MACE-MPA-0 (machine-learned potential) gives a (110)-oriented Co1 Fe6 surface (space group I4/mmm, No. 139) (4.0 Å film) a specific surface energy of 2.28 J m-2.
HSE12+SOC gives a (100)-oriented In1 La1 Mg1 Zn2 surface (space group I-4m2, No. 119) (4.4 Å film) (remark: doubtful: it includes the strain energy of another functional's geometry) a specific surface energy of 1.04 J m-2.
DFT (LDA) gives a (110)-oriented Cu1 Nb1 Ru2 Ta2 surface (space group P4mm, No. 99) (4.3 Å film) (remark: doubtful: it includes the strain energy of another functional's geometry) a specific surface energy of 2.64 J m-2.
DFT-r2SCAN gives a (10-11)-oriented Al6 La2 Pt1 Si4 surface (space group R-3m, No. 166) (10.8 Å film) a specific surface energy of 1.22 J m-2.
PET-OMAD-S (machine-learned potential) gives the (110) surface of MgYPdAu (space group F-43m) (7.2 Å film) a specific surface energy of 1.01 J m-2.
SevenNet-0+D3(BJ) (machine-learned potential) predicts that the (100) surface of SrSbO2Cl (space group Cmcm) (8.5 Å film) has a specific surface energy of 1.07 J m-2.
SevenNet-0 (machine-learned potential) predicts that a (110)-oriented Cu1 Ga1 Pt4 surface (space group C2/m, No. 12) (10.8 Å film) has a specific surface energy of 1.38 J m-2.
HISS gives a (110)-oriented Nb8 Ta1 Ti2 surface (space group C2/m, No. 12) (8.6 Å film) (remark: doubtful: it includes the strain energy of another functional's geometry) a specific surface energy of 2.55 J m-2.
PET-OMat-S (machine-learned potential) gives a (10-10)-oriented Ir1 Ru1 surface (space group P-3m1, No. 164) (4.7 Å film) a specific surface energy of 2.64 J m-2.
PET-OMat-S (machine-learned potential) predicts that a (110)-oriented Ca1 Mo1 O4 surface (space group I41/amd, No. 141) (10.4 Å film) has a specific surface energy of 0.46 J m-2.
r2SCAN+SOC predicts that the (001) surface of TiNb2Si6 (space group C222) (13.1 Å film) has a specific surface energy of 2.36 J m-2.
DFT-PBEsol predicts that a (100)-oriented Ga2 N7 Sc5 surface (space group C2/m, No. 12) (9.8 Å film) (remark: doubtful: the cell, or its vacuum, may be too small for this result) has a specific surface energy of 1.61 J m-2.
WC predicts that the (010) surface of NaO2Br (space group P21/c) (5.7 Å film) (remark: doubtful: it includes the strain energy of another functional's geometry) has a specific surface energy of 0.19 J m-2.
DFT-PBEsol gives the (010) surface of Fe5PtPdNi3 (space group Amm2) (5.4 Å film) a specific surface energy of 2.57 J m-2.
DFT-r2SCAN gives a (001)-oriented D0a MoNi3 surface (4.4 Å film) a specific surface energy of 2.29 J m-2.
PET-MAD-S 1.6 (machine-learned potential) gives the (110) surface of Hf4C3N (space group P4/mmm) (11.4 Å film) a specific surface energy of 1.72 J m-2.
DFT-r2SCAN gives the (010) surface of Ag2CdGeSe3Te (space group Cm) (12.6 Å film) a specific surface energy of 0.35 J m-2.
DFT-PBEsol predicts that a (010)-oriented Cd3 Hg1 Se1 Te3 surface (space group Cm, No. 8) (11.3 Å film) has a specific surface energy of 0.24 J m-2.
PET-MAD-S 1.6 (machine-learned potential) gives a (101)-oriented Cd1 Te1 surface (space group P42/mnm, No. 136) (11.9 Å film) a specific surface energy of 0.28 J m-2.
BLYP predicts that a (101)-oriented Au2 Sc1 Y2 surface (space group P4/mbm, No. 127) (11.8 Å film) (remark: doubtful: it includes the strain energy of another functional's geometry) has a specific surface energy of 1.03 J m-2.
DFT (LDA) gives a (101)-oriented Al4 Ge2 Ni1 Sc2 surface (space group I4/mmm, No. 139) (7.8 Å film) (remark: doubtful: it includes the strain energy of another functional's geometry) a specific surface energy of 1.59 J m-2.
r2SCAN+D3(BJ) gives a (100)-oriented Cs4 O4 Ru1 surface (space group I4/m, No. 87) (8.5 Å film) (remark: not the ground state; doubtful: it includes the strain energy of another functional's geometry) a specific surface energy of 0.47 J m-2.
optB88-vdW predicts that a (010)-oriented Sb1 Sc1 Te1 surface (space group Pnma, No. 62) (8.1 Å film) (remark: doubtful: it includes the strain energy of another functional's geometry) has a specific surface energy of 0.83 J m-2.
DFT-HSE06 gives a (100)-oriented ordered PbSe0.5Te0.5 surface (space group Pmn21, No. 31) (9.1 Å film) a specific surface energy of 0.21 J m-2.
PET-OMAD-S (machine-learned potential) predicts that a (100)-oriented Br2 Cl4 Cs2 Ge1 surface (space group I4/mmm, No. 139) (11.1 Å film) has a specific surface energy of 0.09 J m-2.
BLYP gives a (11-20)-oriented Al3 Co1 Ni2 Ru2 surface (space group R3m, No. 160) (4.1 Å film) (remark: doubtful: it includes the strain energy of another functional's geometry) a specific surface energy of 1.51 J m-2.
r2SCAN+SOC gives a (101)-oriented Ru1 V4 W1 surface (space group P4/mmm, No. 123) (11.3 Å film) (remark: doubtful: it includes the strain energy of another functional's geometry) a specific surface energy of 3.24 J m-2.
LDA+U gives a (11-20)-oriented O4 Pu1 Sr1 surface (space group R-3m, No. 166) (3.9 Å film) (remark: doubtful: it includes the strain energy of another functional's geometry) a specific surface energy of 0.75 J m-2.
DFT-HSE06 gives a (110)-oriented Al2 Co3 Ga1 surface (space group P4/mmm, No. 123) (8.0 Å film) (remark: doubtful: it includes the strain energy of another functional's geometry) a specific surface energy of 2.26 J m-2.
r2SCAN+D3(BJ)-ATM gives a (100)-oriented Fr1 Li1 Mg1 Te2 surface (space group I-4m2, No. 119) (6.9 Å film) a specific surface energy of 0.55 J m-2.
DFT-r2SCAN predicts that the (100) surface of La4RuIr (space group Cmmm) (18.8 Å film) has a specific surface energy of 0.72 J m-2.
MS0 gives a (001)-oriented Ag2 Cu3 surface (space group I4/mmm, No. 139) (8.7 Å film) (remark: doubtful: it includes the strain energy of another functional's geometry) a specific surface energy of 0.95 J m-2.